Task: estimate the DFT-r2SCAN result for v_{Cd}^{0} (next to 1 Se and 3 Te) in monoclinic Cd3Hg2Se2Te3 (No. 8) (30-atom simulation cell, with respect to the elemental phases) (remark: doubtful).
Answer: defect formation energy 2.81 eV

Task: estimate the DFT-r2SCAN result for Cu substituting for Ti in cubic SrTiO3 (Pm-3m) (1 in 7).
Answer: lattice constant a 3.911 Å, mean distance from the doped site to its 6 nearest neighbours 1.977 Å and change in volume per atom -0.194 %

Task: estimate the DFT-r2SCAN result for Ta_{W} (next to 6 Ti and 8 W) in rhombohedral Ti2W5 (No. 166) (dopant: Ta, 5%).
Answer: density of states within about 0.4 eV of the Fermi level 0.840 states/eV per atom

Q: What does r2SCAN+D3(BJ) give for rhombohedral ScAlCl6 (No. 146) (remark: doubtful)?
A: The mean electron mass is 2.36 m_e.

Task: estimate the r2SCAN+D3(BJ)-ATM result for hexagonal MgScGa (No. 189).
Answer: volume 19.6 Å³/atom

Q: What does MACE-MPA-0 (machine-learned potential) give for Rh2Sn (Pnma)?
A: The energy of formation is -0.39 eV/atom.

Task: estimate the DFT-PBEsol result for MgHg2Te3 (Cmc21).
Answer: energy of formation -0.36 eV/atom

Q: What does DFT-r2SCAN give for the orthorhombic NbCoP(1 0 0) surface (No. 62) (film 12.1 angstroms in thickness)?
A: The surface energy is 2.78 J/m2.

Task: estimate the vdW-DF2 result for a slab cut parallel to the (100) plane of BaMnFeP2 (thickness: approx. 8 Å).
Answer: work function 3.47 eV

Q: What does HSE12 give for V6RhNi (Pm-3)?
A: The calculated band gap is 0.00 eV.

Task: estimate the DFT-HSE06 result for the tetragonal EuZn2Sn2(1 0 0) surface (No. 129) (film 6.8 angstroms in thickness).
Answer: net moment 1.42 μB/atom

Task: estimate the r2SCAN+D3(BJ) result for a neutral In-on-Ga antisite (site 1 of 4) in InGa4NAs4 (Cm) (30-atom cell, from the pure elements).
Answer: defect formation energy 0.50 eV